DFT results

compound & system & theory & remark & result \\
\hline
reaction of the NH2O⁻ anion with SiH(GeH3)(OH)–GeH3 (model compound for SiGe) that cleaves the Si–Ge linkage in water & associative pathway, 3 additional explicit waters, etchant concentration 1 mol/L & PBE0-D3(BJ)/SMD//B3LYP-D4 & this method missed its lab check; the change with temperature is unreliable; ωB97M-V's barriers for Ge and SiGe are far above those from measured etch rates & lg(k/s⁻¹) per bond from Eyring theory at 80 °C and c(etchant) = 1 mol/L 6.3 \\
the aqueous cleavage of the Si-O bond of Si(OH)2-O in the ring Si(OH)2O(SiH2O)3 (a cluster model of SiO2) by H2PO4⁻ & 3 further explicit waters, etchant at 1 mol/L, associative path & ωB97M-V/C-PCM//B3LYP-D4 & this method missed its lab check; the change with temperature is unreliable & lg(k/s⁻¹) per bond from Eyring theory at 80 °C and c(etchant) = 1 mol/L 0.4; lg(k/s⁻¹) per bond from Eyring theory at 160 °C and c(etchant) = 1 mol/L 0.6 \\
aqueous cleavage of the In-O bond of In(OH)2(H2O)-OGa(OH)2(H2O) (a cluster model of an oxide of In, Ga, Zn or Sn, such as IGZO or ITO) by H2O2 (keeping its O-O bond) & plus 3 explicit H2O, etchant conc. 1 M, route beginning with attachment of the incoming group to the metal & LC-ωPBE-D3(BJ)/SMD//B3LYP-D4 & this method missed its lab check; the metal has fewer neighbors than in many solids, so may react far more easily than its film; the metal may hold too few waters; ωB97M-V's barriers on metals are below measured ones; forms with a further bridge, which can be much lower, were left out & lg(k/s⁻¹) per bond from Eyring theory at 25 °C and c(etchant) = 1 mol/L 5.1 \\
aq. H2O2 oxidation of SiH2(OH)-SnH3 (Si-Sn bond, SiGeSn cluster model) & 3 more waters included explicitly, 1 mol dm⁻³ etchant, oxidation proceeds stepwise & PBE0-D3(BJ)/SMD//B3LYP-D4 & this method missed its lab check; the change with temperature is unreliable & lg(k/s⁻¹) per bond from Eyring theory at 80 °C and c(etchant) = 1 mol/L 0.9 \\
breaking of the gallium–oxygen bond by H3PO4 in water in the Ga(OH)2(H2O)–OIn(OH)2(H2O) cluster model of indium, gallium, zinc or tin oxide (for example IGZO or ITO) & plus 3 explicit H2O, etchant conc. 1 M, route beginning with attachment of the incoming group to the metal & PBE0-D3(BJ)/SMD//B3LYP-D4 & this method missed its lab check; the change with temperature is unreliable; the metal has fewer neighbors than in many solids, so may react far more easily than its film; the metal may hold too few waters; ωB97M-V's barriers on metals are below measured ones; forms with a further bridge, which can be much lower, were left out & lg(k/s⁻¹) per bond from Eyring theory at 80 °C and c(etchant) = 1 mol/L 5.8; lg(k/s⁻¹) per bond from Eyring theory at 160 °C and c(etchant) = 1 mol/L 7.3 \\
the aqueous cleavage of the Hf-N bond of HfF3-NH2 (a cluster model of the oxidised surface of a nitride of Hf) by acid hydrolysis with H3O⁺ & 3 further explicit waters, etchant at 1 mol/L, hydrolysis & r2SCAN-D4/SMD//B3LYP-D4 & this method missed its lab check; the change with temperature is unreliable; the metal has fewer neighbors than in many solids, so may react far more easily than its film; the metal may hold too few waters; ωB97M-V's barriers on metals are below measured ones & lg(k/s⁻¹) per bond from Eyring theory at 80 °C and c(etchant) = 1 mol/L 6.2; lg(k/s⁻¹) per bond from Eyring theory at 160 °C and c(etchant) = 1 mol/L 7.5 \\
Si-O bond-breaking step in wet etching of SiGe (modeled by the SiH2(GeH3)-OH cluster) by liquid water & 3 additional explicit water molecules, pure water, associative mechanism & LC-ωPBE-D3(BJ)/SMD//B3LYP-D4 & this method missed its lab check; the change with temperature is unreliable & log10 of the pseudo-first-order Eyring rate constant per bond in s⁻¹ at 80 °C in pure water -3.4; log10 of the pseudo-first-order Eyring rate constant per bond in s⁻¹ at 160 °C in pure water -1.9 \\
the aqueous cleavage of the Si-Si bond of SiH(SiH3)2-SiH3 (a cluster model of silicon) by HF & 2 further explicit waters, etchant at 1 mol/L, direct path with no adduct & r2SCAN-D4/SMD//B3LYP-D4 & this method missed its lab check; the change with temperature is unreliable & lg(k/s⁻¹) per bond from Eyring theory at 80 °C and c(etchant) = 1 mol/L -8.1 \\
reaction of the HF2⁻ anion with SiH2(GeH3)–GeH3 (model compound for SiGe) that cleaves the Si–Ge linkage in water & associative pathway, 6 additional explicit waters, etchant concentration 1 mol/L & ωB97M-V/C-PCM//B3LYP-D4 & this method missed its lab check; the change with temperature is unreliable; rough, as its top isn't a saddle; ωB97M-V's barriers for Ge and SiGe are far above those from measured etch rates & lg(k/s⁻¹) per bond from Eyring theory at 80 °C and c(etchant) = 1 mol/L -2.1 \\
splitting of the germanium–hydrogen bond of GeH(SiH3)(OH)–H (a cluster mimicking SiGe) by the OH⁻ anion in water & associative pathway, 3 additional explicit waters, etchant concentration 1 mol/L & ωB97M-V/SMD//B3LYP-D4 & this method missed its lab check; rough, as its top isn't a saddle; ωB97M-V's barriers for Ge and SiGe are far above those from measured etch rates & lg(k/s⁻¹) per bond from Eyring theory at 25 °C and c(etchant) = 1 mol/L -3.9; per-bond log_10(k_TST/L mol⁻¹ s⁻¹) at 25 °C in the dilute limit -3.9 \\
Si–N bond-breaking reaction between OH⁻ and a cluster mimicking silicon nitride (SiF3-N(SiH3)2) under aqueous conditions & associative pathway, 2 additional explicit waters, etchant concentration 1 mol/L & PBE0-D3(BJ)/SMD//B3LYP-D4 & this method missed its lab check; the change with temperature is unreliable; ωB97M-V's Si-N barriers are far below those from measured etch rates & lg(k/s⁻¹) per bond from Eyring theory at 80 °C and c(etchant) = 1 mol/L 2.3 \\
the aqueous cleavage of the Si-N bond of Si(OH)3-N(CH3)SiH3 (a cluster model of SiCN) by OH⁻ & 3 further explicit waters, etchant at 1 mol/L, associative path & PBE0-D3(BJ)/SMD//B3LYP-D4 & this method missed its lab check; the change with temperature is unreliable; ωB97M-V's Si-N barriers are far below those from measured etch rates & lg(k/s⁻¹) per bond from Eyring theory at 80 °C and c(etchant) = 1 mol/L 2.6 \\